Simulation summary

1. Sc2O3/Si3Ge stack: r²SCAN (remark: a learned potential made the glass; this method failed its lab check) insulator density 3.718 g/cm^3, ε_∞ of the gate dielectric 4.258
2. amorphous Al0.8Ta0.2O1.7 on GaN: r²SCAN (remark: a learned potential made the glass) insulator density 4.182 g/cm^3, ε_∞ of the gate dielectric 2.951
3. amorphous Ti0.8Lu0.2O1.9 on GaN: r²SCAN (remark: a learned potential made the glass) insulator density 4.570 g/cm^3, ε_∞ of the gate dielectric 4.560
4. Al0.8B0.2O1.5/GaN stack: r²SCAN (remark: a learned potential made the glass) insulator density 2.588 g/cm^3, ε_∞ of the gate dielectric 2.469
5. Al0.9Si0.1O0.94N0.4/4H-SiC stack: r²SCAN (remark: a learned potential made the glass) insulator density 2.980 g/cm^3, ε_∞ of the gate dielectric 3.144
6. Sc0.9Y0.1O1.5/GaN stack: r²SCAN (remark: a learned potential made the glass) insulator density 3.892 g/cm^3, ε_∞ of the gate dielectric 4.216
7. Ba0.7Si0.3O1.3/4H-SiC stack: r²SCAN (remark: a learned potential made the glass) insulator density 4.654 g/cm^3, ε_∞ of the gate dielectric 3.020
8. Ti0.7Ba0.3O1.7/4H-SiC stack: r²SCAN (remark: a learned potential made the glass) insulator density 3.850 g/cm^3, ε_∞ of the gate dielectric 3.758
9. Be2Nb2O7/4H-SiC stack: r²SCAN (remark: a learned potential made the glass) insulator density 3.436 g/cm^3, ε_∞ of the gate dielectric 3.436
10. Ti0.7Ta0.3O1.56N0.39/4H-SiC stack: r²SCAN (remark: a learned potential made the glass) insulator density 4.847 g/cm^3, ε_∞ of the gate dielectric 5.199
11. amorphous Ti0.9Ta0.1O2.05 on 4H-SiC: r²SCAN (remark: a learned potential made the glass) insulator density 3.659 g/cm^3, ε_∞ of the gate dielectric 4.403
12. Ti0.9Al0.1O1.95/Si stack: r²SCAN (remark: a learned potential made the glass; this method failed its lab check) insulator density 3.153 g/cm^3, ε_∞ of the gate dielectric 4.280
13. amorphous Al0.8Sm0.2O1.09N0.27 on GaN: r²SCAN (remark: a learned potential made the glass) insulator density 4.091 g/cm^3, ε_∞ of the gate dielectric 3.310
14. amorphous Al0.9Si0.1O1.33N0.15 on 4H-SiC: r²SCAN (remark: a learned potential made the glass) insulator density 2.936 g/cm^3, ε_∞ of the gate dielectric 2.798
15. amorphous Ti0.9P0.1O2.05 on InP: r²SCAN (remark: a learned potential made the glass; this method failed its lab check) insulator density 2.857 g/cm^3, ε_∞ of the gate dielectric 3.856
16. Sr0.8Ta0.2O1.11N0.12/Si stack: r²SCAN (remark: a learned potential made the glass; this method failed its lab check) insulator density 4.996 g/cm^3, ε_∞ of the gate dielectric 3.357
17. Sc0.7Nb0.3O1.8/Si stack: r²SCAN (remark: a learned potential made the glass; this method failed its lab check) insulator density 4.023 g/cm^3, ε_∞ of the gate dielectric 4.321
18. BaO/InAs stack: r²SCAN (remark: a learned potential made the glass; this method failed its lab check) insulator density 5.281 g/cm^3, ε_∞ of the gate dielectric 3.736
19. Al0.7La0.3O1.5/Si stack: r²SCAN (remark: a learned potential made the glass; this method failed its lab check) insulator density 4.082 g/cm^3, ε_∞ of the gate dielectric 3.084
20. Al0.8Si0.2O1.37N0.15/GaN stack: r²SCAN (remark: a learned potential made the glass) insulator density 2.799 g/cm^3, ε_∞ of the gate dielectric 2.702
21. Sr0.7Hf0.3O1.3/monolayer MoS2 stack: r²SCAN (remark: a learned potential made the glass; this method failed its lab check) insulator density 5.565 g/cm^3, ε_∞ of the gate dielectric 3.302
22. Sc0.7Si0.3O1.65/Ge stack: r²SCAN (remark: a learned potential made the glass; this method failed its lab check) insulator density 3.206 g/cm^3, ε_∞ of the gate dielectric 3.405
23. GaNbO4/GaN stack: r²SCAN (remark: a learned potential made the glass) insulator density 4.200 g/cm^3, ε_∞ of the gate dielectric 3.616
24. Ti0.8Hf0.2O2/4H-SiC stack: r²SCAN (remark: a learned potential made the glass) insulator density 4.379 g/cm^3, ε_∞ of the gate dielectric 4.513